DFT results

Q: What does PET-MAD-S 1.6 (machine-learned potential) give for SrMgAg5 (I-4m2) (-1% biaxial strain in the (001) plane)?
A: The total energy per atom referenced to zero strain is 1.686 meV atom⁻¹ and the average of the two in-plane principal stresses (tension taken as positive) is -1.310 GPa.

Task: estimate the HSE06 hybrid DFT result for intermetallic Ta4Mo3 (#191).
Answer: lowest zone-centre optic mode frequency (negative when imaginary) 95.20 cm-1

Q: What does r2SCAN meta-GGA give for BiSbSe3 (Pm)?
A: The relative energy vs. P21/m ordering is -3.053 meV atom⁻¹.

Task: estimate the r2SCAN meta-GGA result for CaF2I2Rb2 (#139) (remark: doubtful).
Answer: c-axis lattice parameter 18.34 Å

Q: What does HISS give for intermetallic DyLi2Pb (#225) (cell parameters taken from DyPd2Pb)?
A: The density of states within about 0.2 eV of the Fermi energy is 0.051 states/eV per atom, the spin polarization around the Fermi energy is 47.97 % and the maximum local spin moment is 4.031 μB.

Task: estimate the rev-vdW-DF2 result for ordered Hf0.5Zr0.5VSe4 (#10) (under 4 GPa).
Answer: density of states within about 0.4 eV of the Fermi energy 0.511 states/eV per atom, spin polarization around the Fermi energy 43.71 % and maximum local spin moment 1.112 μB

Task: estimate the HSE06 hybrid DFT result for Mg2Cd2SeTe3 (Amm2).
Answer: calculated lowest direct bandgap 2.042 eV and optical transition energy (median) 5.610 eV

Task: estimate the r2SCAN+rVV10 result for TiIr (P4/mmm).
Answer: density of states within about 0.2 eV of the Fermi energy 0.874 states/eV per atom and mean Fermi velocity ⟨vF⟩ 4.494 10⁵ m/s

Task: estimate the HSEsol result for KS2Se2SiY (#4).
Answer: calculated electronic band gap 3.4 eV

Task: estimate the MS1 result for intermetallic AuAg2Sn3 (#194) (remark: doubtful: it includes the strain energy of another functional's geometry).
Answer: ΔEf -0.1 eV/atom

Task: estimate the PET-OMat-S (machine-learned potential) result for the potassium silver platinum fluoride KAgPtF6 (#149) (+1% isotropic strain within the (0001) plane).
Answer: total energy per atom referenced to zero strain 0.543 meV atom⁻¹ and average of the two in-plane principal stresses (tension taken as positive) 0.471 GPa

Task: estimate the r2SCAN meta-GGA result for ordered Hf0.75Ti0.25O2 (#65).
Answer: crystal density 9.460 g/cm3, average distance from each atom to its closest neighbor 2.137 Å, lattice parameter a 7.052 Å, b-axis lattice constant 9.997 Å, c-axis lattice parameter 3.542 Å and mean bond length between the Ti site and its 8 nearest neighbours 2.126 Å

Experiment gives unstrained GeO2 (rutile, P42/mnm) a band gap of 4.68 eV.
Task: estimate the HSE06 hybrid DFT result for α-cristobalite GeO2 (P41212) (-0.8% uniaxial strain along [110]).
Answer: calculated electronic band gap 5.3 eV

Q: What does DFT-LDA give for CuGaO6Si2 (#146) (-2% isotropic strain within the (0001) plane)?
A: The volume per atom is 8 Å^3/atom.

When unstrained AlP (sphalerite, F-43m) is measured, the electronic permittivity is 7.5 (derived from refractive index measurements). When unstrained AlP (zincblende, F-43m) is measured, the refractive index is 3 (at 500 nm).
Task: estimate the GGA-PBEsol result for the aluminum phosphide AlP (#216) (cell parameters taken from AlAs).
Answer: average high-frequency dielectric constant 8.614, direction-averaged n(0) 2.935 and birefringence Δn (ne − no) 0.000

Task: estimate the DFT-LDA result for AsCaGaO (#186) (+0.75% shear deformation between [0001] and [1-100]).
Answer: me* 0.12 m_0

Q: What does GGA-PBEsol give for the tantalum cobalt silicide TaCoSi (#216) (cell parameters taken from WCoSi)?
A: The net magnetization is 0.0 μB per atom.

Q: What does r2SCAN meta-GGA give for the barium calcium tantalum oxide Ba2CaTaO6 (#12)?
A: The density of states within about 0.2 eV of the Fermi energy is 0.945 states/eV per atom.

Task: estimate the DFT-LDA result for W3VS6Se2 (P3m1) (at 4 GPa).
Answer: density of states within about 0.4 eV of the Fermi energy 0.208 states/eV per atom, spin polarization around the Fermi energy -4.09 % and maximum local spin moment 0.346 μB

Q: What does GGA-PBEsol give for PbBiPO6 (P312)?
A: The ΔEf is -1.4 eV/atom.

Task: estimate the MS-PBEl result for intermetallic Ba2LiAg3Sn4 (#115).
Answer: volume per atom 27 Å^3/atom

Q: What does GGA-PBEsol give for PdAu3In6 (P3m1)?
A: The volume per atom is 22 Å^3/atom.

Q: What does r2SCAN meta-GGA give for Sn3GeO8 (Immm) (-2.4% biaxial strain in the (001) plane)?
A: The volume per atom is 11 Å^3/atom.

Task: estimate the GGA-PBEsol result for intermetallic Nb2Ga3 (#63) (cell parameters taken from Hf2Ga3).
Answer: density of states within about 0.2 eV of the Fermi energy 0.627 states/eV per atom